First-principles data

Nb5Sb4 (I4/m)
functional: r²SCAN
net magnetic moment: 0.00 μB/atom

Ba2Sr2As3 (I213)
functional: r²SCAN
net magnetic moment: 0.00 μB/atom

ScZrMnAl3 (R3m)
functional: r²SCAN
net magnetic moment: 0.00 μB/atom

Cs2ThO3 (Cmcm)
functional: r²SCAN+rVV10
net magnetic moment: 0.00 μB/atom

V2Fe2RuTe (I4/mmm)
functional: r²SCANh
remark: the magnetic order is undecided
net magnetic moment: 0.34 μB/atom

BaLaZnTaO6 (P21)
functional: HSE06
net magnetic moment: 0.00 μB/atom

HfP2S6 (P42/m)
functional: r²SCAN+rVV10
net magnetic moment: 0.00 μB/atom

Mo6Ni16Si7 (Fm-3m)
functional: r²SCAN
net magnetic moment: 0.00 μB/atom

Cs4Hf10Zr4C7O14 (R3)
functional: r²SCAN
net magnetic moment: 0.00 μB/atom

Na2Nb4Mo2O17 (P321)
functional: HSE06
net magnetic moment: 0.00 μB/atom

MgNi4Th6N11 (Immm)
functional: r²SCAN+rVV10
remark: the magnetic order is undecided
net magnetic moment: 0.01 μB/atom

LiY3Pd2 (Fd-3m)
functional: r²SCAN
net magnetic moment: 0.00 μB/atom

Chevrel-phase CeMo6Se8 (R-3)
functional: r²SCAN
remark: the magnetic order is undecided
net magnetic moment: 0.03 μB/atom

Co4Ni3Sn7 (P6/mmm)
functional: r²SCAN
net magnetic moment: 0.00 μB/atom

Li2Mg3SnP4 (P-3m1)
functional: r²SCAN
net magnetic moment: 0.00 μB/atom

Ca2SiS4 (Pnma)
functional: r²SCAN
net magnetic moment: 0.00 μB/atom

RhB (Pnma)
functional: r²SCAN
net magnetic moment: 0.00 μB/atom

Pa2Ni8CuSi (Pmmm)
functional: r²SCAN
net magnetic moment: 0.00 μB/atom

LiRe2Al (F-43m)
functional: r²SCAN
net magnetic moment: 0.00 μB/atom

TaPtGa (F-43m)
functional: r²SCAN
net magnetic moment: 0.00 μB/atom

UZr2C3 (C2/m)
functional: r²SCAN
net magnetic moment: 0.00 μB/atom

LiTi3O4 (I4/mmm)
functional: r²SCAN
remark: the magnetic order is undecided
net magnetic moment: 0.04 μB/atom

CaAl2SiN4 (P21)
functional: r²SCAN
net magnetic moment: 0.00 μB/atom

HfGeSe (I4/mmm)
functional: r²SCAN+rVV10
net magnetic moment: 0.00 μB/atom

SnTe5 (P2/m)
functional: r²SCAN+rVV10
net magnetic moment: 0.00 μB/atom

CsNaCdTe2 (Cccm)
functional: r²SCAN+rVV10
net magnetic moment: 0.00 μB/atom

ThPt5Si (P4/mmm)
functional: r²SCAN
net magnetic moment: 0.00 μB/atom

dehydroxylated pyrophyllite (Al2Si4O11) (P-1)
functional: r²SCAN+D4
net magnetic moment: 0.00 μB/atom

CaTe2O5 (P42/nbc)
functional: r²SCAN
net magnetic moment: 0.00 μB/atom

Ti8W2Os7Si2 (I4/mmm)
functional: r²SCAN
net magnetic moment: 0.00 μB/atom

RaBa3O4 (Pm-3m)
functional: r²SCAN
net magnetic moment: 0.00 μB/atom

NaLaTi2O6 (R32)
functional: HSE06
net magnetic moment: 0.00 μB/atom